{"compound": "orthorhombic Cu₂ZnGeSe₂S₂", "space_group": "#31", "method": "r2SCAN", "elastic constant C11 [GPa]": 125, "elastic constant C12 [GPa]": 54.0, "elastic constant C13 [GPa]": 40.6, "elastic constant C22 [GPa]": 117, "elastic constant C23 [GPa]": 41.8, "elastic constant C33 [GPa]": 151}
{"compound": "monoclinic zinc vanadium oxide (Zn₄V₂O₉)", "space_group": "#4", "method": "r2SCAN", "elastic constant C46 [GPa]": -1.4}
{"compound": "monoclinic ordered CuGaTe₁.₅S₀.₅", "space_group": "#5", "method": "r2SCAN+rVV10 and r2SCAN", "elastic constant C46 [GPa]": -0.3}
{"compound": "orthorhombic bismuth indium selenide (Bi₃InSe₆)", "space_group": "#36", "method": "r2SCAN+rVV10 and r2SCAN", "elastic constant C44 [GPa]": 13.2, "elastic constant C55 [GPa]": 15.6, "elastic constant C66 [GPa]": 10.8}
{"compound": "Sr3Ga3Ge2SbO14", "space_group": "P321", "method": "r2SCAN", "elastic constant C11 [GPa]": 154, "elastic constant C12 [GPa]": 74.8, "elastic constant C13 [GPa]": 77.2, "elastic constant C33 [GPa]": 205, "elastic constant C44 [GPa]": 52.0, "elastic constant C14 [GPa]": -6.7}
{"compound": "tetragonal Cu₂GaBSe₄", "space_group": "#82", "method": "r2SCAN", "elastic constant C16 [GPa]": -1.1}
{"compound": "AgInGa4Te8", "space_group": "C2", "method": "r2SCAN+rVV10 and r2SCAN", "elastic constant C46 [GPa]": 0.2}
{"compound": "monoclinic bismuth ruthenium oxide (BiRuO₄)", "space_group": "#7", "method": "r2SCAN and PBEsol+U", "elastic constant C46 [GPa]": -33.2}
{"compound": "monoclinic tantalum oxyphosphate", "space_group": "#9", "method": "r2SCAN", "elastic constant C46 [GPa]": -3.4}
{"compound": "monoclinic silver indium gallium selenide (Ag₃In₂GaSe₆)", "space_group": "#5", "method": "r2SCAN+rVV10 and r2SCAN", "elastic constant C11 [GPa]": 80.7, "elastic constant C12 [GPa]": 50.2, "elastic constant C13 [GPa]": 38.7, "elastic constant C22 [GPa]": 63.3, "elastic constant C23 [GPa]": 50.7, "elastic constant C33 [GPa]": 81.8}
{"compound": "orthorhombic BaVOF₄", "space_group": "#43", "method": "r2SCAN+U and HSE06", "elastic constant C44 [GPa]": 23.0, "elastic constant C55 [GPa]": 21.6, "elastic constant C66 [GPa]": 18.8}
{"compound": "tetragonal zirconium ruthenium platinum antimonide (Zr₂RuPtSb₂)", "space_group": "#122", "method": "r2SCAN", "elastic constant C11 [GPa]": 236, "elastic constant C12 [GPa]": 107, "elastic constant C13 [GPa]": 106, "elastic constant C33 [GPa]": 239, "elastic constant C44 [GPa]": 70.8, "elastic constant C66 [GPa]": 69.6}